Computed values

Formula & Space group & Case & Method & Result \\
\hline
Pb3GeO8 & P2 & -4.5% biaxial strain in the (001) plane, other dimensions held & PET-OMat-S (machine-learned potential) & energy relative to the unstrained cell 51.89 meV/atom; mean in-plane stress, positive in tension -15.85 GPa \\
Cu2CdGeS2Te2 & Ama2 & biaxially strained by +2.4% in the (100) plane & MACE-MPA-0 (machine-learned potential) & energy relative to the unstrained cell 6.990 meV/atom; mean in-plane stress, positive in tension 1.839 GPa \\
V3Cr5 & P4/mmm & biaxially strained by +2% in the (110) plane & SevenNet-0 (machine-learned potential) & energy relative to the unstrained cell 1.156 meV/atom; mean in-plane stress, positive in tension 0.642 GPa \\
MgGa2SnN4 & Pmm2 & -3.6% uniaxial strain along [010] & PBEsol & energy relative to the unstrained cell 11.26 meV/atom; uniaxial stress, positive in tension -8.016 GPa \\